Calculated properties

[HSE06-D3(BJ) on r2SCAN+rVV10 geometries] an antiparallel bilayer of WGe2N4 in AbBcBbA CbBaBbC stacking, sites lettered from the bottom, anions in capitals (remark: not checked against measurements; sensitive to the layer spacing, which this method didn't relax): E − E(AbBcBbA BaAcAaB) = 63.79 meV per unit cell